DFT results

Q: What does DFT (r2SCAN) give for a V_O + H + F complex near the a-SiO2/a-InGaZnO4 interface (6.4 Å deep in a-InGaZnO4, measured from interface 1) (remark: one site in one model; a nearby site is lower; a lower state of another sort isn't counted; a lower structure may be missing; not checked against measurements)?
A: The passivation reaction energy (exothermic negative), chemical potentials from H2 and F2 molecules, Fermi level at midgap of amorphous InGaZnO4 is -5.37 eV and the energy of passivation by HF (exothermic if negative), Fermi level at gap centre of amorphous InGaZnO4 is -2.56 eV.

Task: estimate the hybrid DFT (HSE06) result for an O vacancy with added H and F near the interface of SiO2 on Si(001) (model 2) (0.8 Å into the Si from interface 1) (remark: one site in one model; not checked against measurements).
Answer: passivation reaction energy (negative = exothermic) with H2 and F2 molecules as reservoirs, E_F at mid-gap of Si -3.57 eV and passivation reaction energy (negative if exothermic) from HF (Fermi level at mid-gap of Si) -0.67 eV

Q: What does hybrid DFT (HSE06) give for an O vacancy with added H and F near the interface of orthorhombic Hf0.5Zr0.5O2(100) on amorphous SiO2 (0.3 Å into the orthorhombic Hf0.5Zr0.5O2 from interface 1) (remark: one site in one model; not checked against measurements)?
A: The passivation reaction energy (negative if exothermic) exchanging atoms with H2 molecules and F2 molecules (Fermi level at mid-gap of orthorhombic Hf0.5Zr0.5O2) is -4.09 eV and the passivation reaction energy (negative if exothermic) from HF (Fermi level at mid-gap of orthorhombic Hf0.5Zr0.5O2) is -1.18 eV.